First-principles data

Q: What does r²SCAN give for a Zn atom (bonded to 4 O; 3.70 Å from the defect) at interstitial H (charge -1; as a hydroxyl; nearest metals Zn at 2.6 Å, Zn at 2.6 Å, In at 2.7 Å, In at 2.7 Å and Zn at 3.0 Å) in amorphous In-Zn-O with In:Zn = 1:1 (remark: not checked against measurements; a learned potential made the glass; it may ionize in a larger cell; metals trap two of the electrons, and in HSE06 such forms are almost never as stable as charge +1; includes a lasting rearrangement of the glass; without the cell's charged background, about 0.2 eV higher per unit of positive charge; with the core hole its sign may differ)?
A: The initial-state chemical shift of the Zn 1s binding energy from its mean in the defect-free film is -0.05 eV and the initial-state Zn 1s core-level binding energy shift relative to the same atom in the defect-free structure is -0.01 eV.

Task: estimate the transition-state theory on rev-vdW-DF2//r2SCAN+rVV10 result for the etch step Br2(g) → Br (on a further Ge) + Br (on a further Ge), with the surface's Ge-Ge and Ge-Ge parted, and Ge-F formed, and Ge-F parted (the first reaction of Br2 near the Ge-Ge back bond of (*Ge)GeF3; once the site has reacted with 2 F2) on Ge(111) with every top Ge atom bearing a single F (1.25 nm² slab cell) (remark: r2SCAN+rVV10 missed its lab check on barriers; an adsorbed atom starts beneath the surface; another bond may react more easily).
Answer: log10 of the reaction rate per free site (s⁻¹) from the gas at 1 Torr and 25 °C -7.3, log10 of the reaction rate per free site (s⁻¹) from the gas at 1 Torr and 250 °C -3.3, log10 of the reaction rate per free site (s⁻¹) from the gas at 1 Torr and 600 °C -1.0, common logarithm of the elementary-step rate constant in s⁻¹ at 25 °C, referenced to the adsorbed state -0.2, common logarithm of the elementary-step rate constant in s⁻¹ at 250 °C, referenced to the adsorbed state 5.2 and common logarithm of the elementary-step rate constant in s⁻¹ at 600 °C, referenced to the adsorbed state 8.1

Q: What does RPBE//r2SCAN+rVV10 give for the reaction O-H* + AlBr3 → O-AlBr2* + HBr (first ligand exchange) on hydroxylated monoclinic-phase HfO2(-111) at 2.3 terminal plus 2.3 bridging OH per nm² (A_cell = 1.31 nm²) (remark: not checked against measurements; other bonds change too; that state lies past the path's highest saddle)?
A: The binding energy of the reactant to the surface (negative if bound) is -1.45 eV.

Task: estimate the transition-state theory on HSE06-D3(BJ)//r2SCAN+rVV10 with a ωB97M-V cluster correction result for the etch step (*Si)(*SiF)2SiF + HCl(g) → (*Si)(*SiF)SiClF + *SiHF (HCl breaking the Si-Si chain bond) on F-covered Si(110) with one adatom bound to each topmost Si (A_cell = 1.25 nm²) (remark: r2SCAN+rVV10 missed its lab check on barriers).
Answer: log10 of the reaction rate per free site in s⁻¹ from the gas phase at 1 Torr and 25 °C -30.6, log10 of the reaction rate per free site in s⁻¹ from the gas phase at 1 Torr and 250 °C -16.3, log10 of the reaction rate per free site in s⁻¹ from the gas phase at 1 Torr and 600 °C -8.5, decadic logarithm of the barrier-crossing rate constant in s⁻¹ from the adsorbed state at 25 °C -24.2 and decadic logarithm of the barrier-crossing rate constant in s⁻¹ from the adsorbed state at 250 °C -8.8

Task: estimate the transition-state theory with Eckart tunneling on r2SCAN-D4//ωB97X-D3(BJ) result for the gas-phase oxidative addition Rh(hfac)(CO) + N2H4 → Rh(hfac)(NH2)2(CO) (hfac: hexafluoroacetylacetonate) (remark: the same calculation in ωB97M-V missed its lab check on rates; spin-contaminated; may be far slower at low pressure; the pair may be trapped as a complex).
Answer: log10 of the high-pressure-limit rate constant (cm³ molecule⁻¹ s⁻¹) at 100 °C -11.2, log10 of the high-pressure-limit rate constant (cm³ molecule⁻¹ s⁻¹) at 200 °C -11.9, log10 of the high-pressure-limit rate constant (cm³ molecule⁻¹ s⁻¹) at 300 °C -12.3 and log10 of the high-pressure-limit rate constant (cm³ molecule⁻¹ s⁻¹) at 400 °C -12.6

Q: What does ωB97M-V//ωB97X-D3(BJ) give for the gas-phase reaction of Al(N(CH3)2)3 with atomic oxygen to form Al(CH3NCH2)(N(CH3)2)2 and OH?
A: The enthalpy change from reactants to products at 298 K is -52.9 kJ mol⁻¹, the Gibbs free energy of reaction at 100 °C and 1 bar is -69.9 kJ mol⁻¹, the Gibbs free energy of reaction at 200 °C and 1 bar is -74.8 kJ mol⁻¹, the Gibbs free energy of reaction at 300 °C and 1 bar is -79.9 kJ mol⁻¹ and the Gibbs free energy of reaction at 400 °C and 1 bar is -85.1 kJ mol⁻¹.

Q: What does DD-PBE0 on HSE06 geometries give for the F-Al pair (F_O–Al_Sn) in tetragonal rutile SnO2 (charge +1, spin 1/2, about Cs symmetry, nucleus: Sn with 6 O at 2.02 to 2.24 Å, 2.24 Å from the atom with the most spin) (remark: the isotropic part lacks core polarization)?
A: The ¹¹⁹Sn isotropic hyperfine parameter is 84.7 MHz and the ¹¹⁹Sn dipolar hyperfine coupling T (A∥ = a_iso + 2T) is 4.55 MHz.

Q: What does LAK on r2SCAN geometries give for a Zn atom (bonded to 4 O; 2.85 Å from the defect) at an O vacancy holding one H (charge +1; as H on metal; the missing O was bonded to 1 In, 1 Ga and 2 Zn; nearest metals Zn at 1.9 Å, Zn at 2.0 Å, Ga at 2.4 Å, In at 2.4 Å and Zn at 2.9 Å) in amorphous In-Ga-Zn-O (In:Ga:Zn = 1:3:6) (remark: such values missed their lab check; a learned potential made the glass)?
A: The ⁶⁷Zn quadrupole coupling constant (C_Q) is 30.6 MHz.